Computed values

With DFT (PBEsol), we obtain for the antimony impurity atom on the (111) facet of Cu [No. 225] (unreconstructed vicinal (557), A-type steps, 12.4 Å terraces, Sb substituting for a step-edge Cu atom, one per 7.6 Å of step length) (remark: converged only to about 0.04 eV) a work function change relative to the clean surface of 0.04 eV.